an isolated pair of neutral Si and Co atoms, lowest electronic state found, relative to the separate atoms
functional: scalar-relativistic r2SCAN
remark: not checked against measurements
E<sub>int</sub> at R = 0.2 Å: 7237.8 eV
E<sub>int</sub> at R = 0.25 Å: 4611.7 eV
E<sub>int</sub> at R = 0.3 Å: 3012.0 eV
E<sub>int</sub> at R = 0.35 Å: 2035.5 eV
E<sub>int</sub> at R = 0.4 Å: 1423.4 eV
E<sub>int</sub> at R = 0.45 Å: 1021.7 eV

single gas-phase pair of neutral Ga atoms, state: lowest found, energy reference: free atoms
functional: scalar-relativistic LDA
remark: not checked against measurements
E<sub>int</sub> at R = 1.2 Å: 37.87 eV
E<sub>int</sub> at R = 1.3 Å: 23.62 eV
E<sub>int</sub> at R = 1.4 Å: 14.58 eV
E<sub>int</sub> at R = 1.5 Å: 8.708 eV
E<sub>int</sub> at R = 1.6 Å: 4.847 eV
E<sub>int</sub> at R = 1.8 Å: 0.610 eV

two-atom system of uncharged Zn and Y in free space, state: lowest found, energy reference: free atoms
functional: scalar-relativistic ωB97M-V
remark: not checked against measurements
E<sub>int</sub> at R = 2 Å: 3.340 eV
E<sub>int</sub> at R = 2.2 Å: 1.716 eV
E<sub>int</sub> at R = 2.4 Å: 0.838 eV
E<sub>int</sub> at R = 2.6 Å: 0.300 eV
E<sub>int</sub> at R = 2.8 Å: 0.042 eV

an isolated pair of neutral He and Os atoms, lowest electronic state found, relative to the separate atoms
functional: scalar-relativistic CCSD(T)
remark: not checked against measurements
E<sub>int</sub> at R = 0.1 Å: 9337.1 eV
E<sub>int</sub> at R = 0.125 Å: 6375.0 eV
E<sub>int</sub> at R = 0.15 Å: 4547.5 eV
E<sub>int</sub> at R = 0.2 Å: 2515.5 eV
E<sub>int</sub> at R = 0.25 Å: 1528.3 eV
E<sub>int</sub> at R = 0.3 Å: 1000.2 eV

two-atom system of uncharged He and Rb in free space, state: lowest found, energy reference: free atoms
functional: scalar-relativistic ωB97M-V
remark: not checked against measurements
E<sub>int</sub> at R = 0.3 Å: 657.5 eV
E<sub>int</sub> at R = 0.35 Å: 475.2 eV
E<sub>int</sub> at R = 0.4 Å: 354.3 eV
E<sub>int</sub> at R = 0.45 Å: 267.8 eV
E<sub>int</sub> at R = 0.5 Å: 204.0 eV
E<sub>int</sub> at R = 0.6 Å: 122.0 eV

two-atom system of uncharged Mn and Y in free space, state: lowest found, energy reference: free atoms
functional: scalar-relativistic LDA
remark: not checked against measurements
E<sub>int</sub> at R = 1.2 Å: 33.49 eV
E<sub>int</sub> at R = 1.3 Å: 18.50 eV
E<sub>int</sub> at R = 1.4 Å: 9.396 eV
E<sub>int</sub> at R = 1.5 Å: 4.090 eV
E<sub>int</sub> at R = 1.6 Å: 0.926 eV
E<sub>int</sub> at R = 1.8 Å: -1.648 eV

two-atom system of uncharged K and Ni in free space, state: lowest found, energy reference: free atoms
functional: scalar-relativistic CCSD(T)
remark: not checked against measurements
E<sub>int</sub> at R = 0.2 Å: 9998.8 eV
E<sub>int</sub> at R = 0.25 Å: 6196.9 eV
E<sub>int</sub> at R = 0.3 Å: 3982.5 eV
E<sub>int</sub> at R = 0.35 Å: 2670.1 eV
E<sub>int</sub> at R = 0.4 Å: 1870.9 eV
E<sub>int</sub> at R = 0.45 Å: 1363.5 eV

two-atom system of uncharged Nb and W in free space, state: lowest found, energy reference: free atoms
functional: scalar-relativistic ωB97M-V
remark: not checked against measurements
E<sub>int</sub> at R = 0.35 Å: 10176.5 eV
E<sub>int</sub> at R = 0.4 Å: 6979.4 eV
E<sub>int</sub> at R = 0.45 Å: 4890.9 eV
E<sub>int</sub> at R = 0.5 Å: 3444.2 eV
E<sub>int</sub> at R = 0.6 Å: 1813.9 eV
E<sub>int</sub> at R = 0.7 Å: 1032.3 eV

two-atom system of uncharged Be and Te in free space, state: lowest found, energy reference: free atoms
functional: scalar-relativistic PBE0
remark: not checked against measurements
E<sub>int</sub> at R = 0.4 Å: 850.4 eV
E<sub>int</sub> at R = 0.45 Å: 633.5 eV
E<sub>int</sub> at R = 0.5 Å: 480.8 eV
E<sub>int</sub> at R = 0.6 Å: 282.3 eV
E<sub>int</sub> at R = 0.7 Å: 169.3 eV
E<sub>int</sub> at R = 0.8 Å: 105.0 eV

an isolated pair of neutral Se and Ta atoms, lowest electronic state found, relative to the separate atoms
functional: scalar-relativistic MP2
remark: not checked against measurements
E<sub>int</sub> at R = 0.6 Å: 1534.1 eV
E<sub>int</sub> at R = 0.7 Å: 844.4 eV
E<sub>int</sub> at R = 0.8 Å: 495.6 eV
E<sub>int</sub> at R = 0.9 Å: 303.8 eV

an isolated pair of neutral Fe and Cu atoms, lowest electronic state found, relative to the separate atoms
functional: scalar-relativistic PBE0
remark: not checked against measurements
E<sub>int</sub> at R = 1.2 Å: 29.95 eV
E<sub>int</sub> at R = 1.3 Å: 18.91 eV
E<sub>int</sub> at R = 1.4 Å: 11.53 eV
E<sub>int</sub> at R = 1.5 Å: 6.900 eV
E<sub>int</sub> at R = 1.6 Å: 3.928 eV
E<sub>int</sub> at R = 1.8 Å: 0.720 eV

an isolated pair of neutral Lu and Tl atoms, lowest electronic state found, relative to the separate atoms
functional: scalar-relativistic ωB97M-V
remark: not checked against measurements; lacks spin-orbit coupling, which matters here
E<sub>int</sub> at R = 2 Å: 5.212 eV
E<sub>int</sub> at R = 2.2 Å: 1.646 eV
E<sub>int</sub> at R = 2.4 Å: -0.094 eV
E<sub>int</sub> at R = 2.6 Å: -0.871 eV

two-atom system of uncharged Be and Co in free space, state: lowest found, energy reference: free atoms
functional: scalar-relativistic MP2
remark: not checked against measurements
E<sub>int</sub> at R = 0.8 Å: 41.23 eV
E<sub>int</sub> at R = 0.9 Å: 24.14 eV
E<sub>int</sub> at R = 1.1 Å: 8.550 eV
E<sub>int</sub> at R = 1.2 Å: 5.519 eV

two-atom system of uncharged K and Mn in free space, state: lowest found, energy reference: free atoms
functional: scalar-relativistic MP2
remark: not checked against measurements
E<sub>int</sub> at R = 0.5 Å: 927.8 eV
E<sub>int</sub> at R = 0.6 Å: 532.0 eV
E<sub>int</sub> at R = 0.7 Å: 293.4 eV
E<sub>int</sub> at R = 0.8 Å: 169.5 eV
E<sub>int</sub> at R = 0.9 Å: 106.6 eV
E<sub>int</sub> at R = 1 Å: 70.76 eV

two-atom system of uncharged Ge and Pb in free space, state: lowest found, energy reference: free atoms
functional: scalar-relativistic PBE0
remark: not checked against measurements
E<sub>int</sub> at R = 0.8 Å: 578.7 eV
E<sub>int</sub> at R = 0.9 Å: 354.7 eV
E<sub>int</sub> at R = 1 Å: 218.6 eV

two-atom system of uncharged Ar and Cr in free space, state: lowest found, energy reference: free atoms
functional: scalar-relativistic MP2
remark: not checked against measurements; less sure, as one determinant describes the pair poorly
E<sub>int</sub> at R = 1.5 Å: 11.69 eV

two-atom system of uncharged Ca and W in free space, state: lowest found, energy reference: free atoms
functional: scalar-relativistic MP2
remark: not checked against measurements; lacks spin-orbit coupling, which matters here
E<sub>int</sub> at R = 1.6 Å: 8.966 eV
E<sub>int</sub> at R = 1.8 Å: 3.790 eV
E<sub>int</sub> at R = 2.2 Å: 0.996 eV
E<sub>int</sub> at R = 2.4 Å: -0.087 eV
E<sub>int</sub> at R = 2.6 Å: -0.636 eV

an isolated pair of neutral Ir and Tl atoms, lowest electronic state found, relative to the separate atoms
functional: scalar-relativistic CCSD(T)
remark: not checked against measurements; lacks spin-orbit coupling, which matters here
E<sub>int</sub> at R = 1.2 Å: 150.8 eV
E<sub>int</sub> at R = 1.3 Å: 97.78 eV
E<sub>int</sub> at R = 1.4 Å: 63.20 eV
E<sub>int</sub> at R = 1.5 Å: 40.53 eV
E<sub>int</sub> at R = 1.6 Å: 25.62 eV
E<sub>int</sub> at R = 2 Å: 1.999 eV

two-atom system of uncharged Nb and Os in free space, state: lowest found, energy reference: free atoms
functional: scalar-relativistic ωB97M-V
remark: not checked against measurements; lacks spin-orbit coupling, which matters here
E<sub>int</sub> at R = 1.1 Å: 132.3 eV
E<sub>int</sub> at R = 1.2 Å: 77.61 eV
E<sub>int</sub> at R = 1.3 Å: 44.08 eV
E<sub>int</sub> at R = 1.4 Å: 23.51 eV
E<sub>int</sub> at R = 1.5 Å: 11.07 eV
E<sub>int</sub> at R = 1.6 Å: 3.757 eV

two-atom system of uncharged Rb and Pb in free space, state: lowest found, energy reference: free atoms
functional: scalar-relativistic ωB97M-V
remark: not checked against measurements; lacks spin-orbit coupling, which matters here
E<sub>int</sub> at R = 1.1 Å: 183.8 eV
E<sub>int</sub> at R = 1.2 Å: 123.9 eV
E<sub>int</sub> at R = 1.3 Å: 85.04 eV
E<sub>int</sub> at R = 1.4 Å: 59.13 eV
E<sub>int</sub> at R = 1.5 Å: 41.45 eV
E<sub>int</sub> at R = 1.6 Å: 29.22 eV

two-atom system of uncharged Os and Bi in free space, state: lowest found, energy reference: free atoms
functional: scalar-relativistic ωB97M-V
remark: not checked against measurements; lacks spin-orbit coupling, which matters here
E<sub>int</sub> at R = 2 Å: 1.992 eV
E<sub>int</sub> at R = 2.2 Å: -0.853 eV
E<sub>int</sub> at R = 2.4 Å: -1.656 eV

an isolated pair of neutral Sb and Lu atoms, lowest electronic state found, relative to the separate atoms
functional: scalar-relativistic Hartree-Fock
remark: not checked against measurements
E<sub>int</sub> at R = 1.5 Å: 39.29 eV
E<sub>int</sub> at R = 1.6 Å: 27.02 eV
E<sub>int</sub> at R = 1.8 Å: 12.86 eV
E<sub>int</sub> at R = 2 Å: 5.630 eV
E<sub>int</sub> at R = 2.2 Å: 1.945 eV
E<sub>int</sub> at R = 2.4 Å: 0.300 eV

two-atom system of uncharged Mg and Tl in free space, state: lowest found, energy reference: free atoms
functional: scalar-relativistic MP2
remark: not checked against measurements; lacks spin-orbit coupling, which matters here
E<sub>int</sub> at R = 2.6 Å: -0.046 eV
E<sub>int</sub> at R = 2.8 Å: -0.053 eV

two-atom system of uncharged O and Pt in free space, state: lowest found, energy reference: free atoms
functional: scalar-relativistic MP2
remark: not checked against measurements; lacks spin-orbit coupling, which matters here
E<sub>int</sub> at R = 1.4 Å: -0.483 eV
E<sub>int</sub> at R = 1.5 Å: -3.123 eV